Simulation summary

[HISS] Na₃LaCl₆(112̄0) surface in #148, 14.0 Å film: electron affinity = 2.0 eV
[HSE06+D3] ZrSnS₂Se₂ in #12, sheet, 1 layer: electron affinity = 6.0 eV
[HSE06 hybrid DFT] Ca₂CdBi₂(100) surface in #36, 7.1 Å film: electron affinity = 3.7 eV
[HSEsol+SOC] Rb₃OI(112̄0) surface in #194, 7.7 Å film: electron affinity = 0.9 eV
[WC] Na3BrI2 in I4/mmm, (110) surface, 12.6 Å film: electron affinity = 2.4 eV
[r²SCAN+rVV10] ZnBi₂O₄(010) surface in #12, 8.5 Å film: electron affinity = 3.0 eV
[DFT (PBEsol)] CdGaAsS(112̄0) surface in #160, 4.0 Å film: electron affinity = 3.5 eV
[N12] Rb4KI5 in I4/mmm, (110) surface, 14.5 Å film: electron affinity = 1.5 eV